Computed values

| formula | space group | functional | remark | ΔH_f [eV/atom] |
|---|---|---|---|---|
| InLi3O2 | Cmme | SCAN | doubtful: it includes the strain energy of another functional's geometry | -1.41 |